DFT results

CdZnO2 (R3m), (11-20) surface, 10.1 Å film by PBE -> calculated lowest direct bandgap 0.711 eV
spinel ZnGa2O4 (Fd-3m) by MACE-MPA-0+D3(BJ) (machine-learned potential) -> volume per atom 10.6 Å³/atom
Sr₂PdPt₃ (R3̄m) by r2SCAN -> DOS near EF (about ±0.4 eV) 0.508 states/eV per atom, energy of mixing ΔE_mix (reference states: SrPt₂ and SrPd₂, both in space group Fd3̄m) -8.552 meV/atom
indium monosulfide (P6₃/mmc), 2D sheet, 4 monolayers by PBE+D3(BJ) -> ionization potential (IP) 5.91 eV
TiClF (P63/mmc), (11-20) surface, 4.0 Å film by PBEsol -> DOS near EF (about ±0.2 eV) 0.952 states/eV per atom, spin polarization near EF 90.93 %, maximum local spin moment 1.307 Bohr magnetons
4H-germanium(0001) surface, H-passivated thin film, t = 19.7 Å by vdW-DF-C09 -> calculated lowest direct bandgap 0.155 eV
Ga2AlAs2Sb (Cm), (010) surface, 8.4 Å film by LDA (remark: doubtful: it includes the strain energy of another functional's geometry) -> γ_surf 0.75 J/m2
AgAlCl4 (C2/m), sheet, 1 layer by PBE+D3 -> electron band mass 0.45 mₑ
ZrSiC₂(101̄0) surface (P6₃mc), 5.7 Å slab by r2SCAN -> mean nearest-neighbour distance 1.899 angstrom, slab thickness d between the centres of the outermost atoms 5.270 angstrom, shortest interatomic distance d_min 1.797 angstrom
rhombohedral germanium telluride(112̄0) surface, 12.5 Å slab by LDA (remark: doubtful: it includes the strain energy of another functional's geometry) -> γ_surf 0.49 J/m2
magnesium sulfide, (001) surface slab, thickness: approx. 10 Å by PBE -> ionization potential (IP) 5.56 eV
Zn₃CdS₄ (P4̄3m) by Stillinger-Weber (force field) -> volume per atom 21.1 Å³/atom